DFT results

1. CaNi2O4 (P2/c): r2SCAN+U dE_g/dP 2.1 meV/GPa, calculated derivative of the band gap with respect to ln V -0.29 eV, calculated derivative of the smallest direct gap with respect to ln V -0.42 eV, fractional change in magnetic moment per fractional change in volume 0.66, incompressibility K 138 GPa
2. Ba2TiOF6 (Cc): DFT (r2SCAN) elastic modulus c44 32.8 GPa, elastic modulus c55 30.8 GPa, elastic modulus c66 31.2 GPa, elastic modulus c15 -12.1 GPa, elastic modulus c25 3.3 GPa, elastic modulus c35 -7.7 GPa
3. La8CuAu2 (C2/m): DFT (r2SCAN) G-modulus 16.2 GPa, Young modulus 42.3 GPa, Poisson coefficient 0.30, ρ 7.75 g/cc, incompressibility K 35.8 GPa, universal anisotropy 0.55
4. La2O2(SO4) (C2/c): DFT (r2SCAN) energy above the ground-state hull 0.0 meV per atom, E_coh 6.05 eV/atom, ρ 5.44 g/cc [observed: density 5.58 g/cm³ (X-ray density)]
5. TaCrSi (P-62m): DFT (r2SCAN) net magnetic moment μ 0.00 Bohr magnetons per atom
6. BaYAgO3 (P2_1/m): hybrid DFT (HSE06) calculated band gap 3.48 eV
7. CeCrTiO6 (P4_2nm): r2SCAN+U shifted to the HSE06 gap static refractive index n(0) 2.61, electronic contribution to the dielectric constant 6.84, n at 589 nm 3.09, long-wavelength birefringence 0.196, double refraction for 589 nm light 0.772, E_onset (direct absorption, α = 1/μm) 1.80 eV
8. La2MgSb2 (P4/mbm): r2SCAN+rVV10 DOS(EF) (with SOC) 0.13 per eV per atom